crystal & space group & theory & m$_{e}$* [m_0] \\
\hline
MgCdZn$_{4}$S$_{6}$ & P3m1 & GGA-PBEsol & 0.18 \\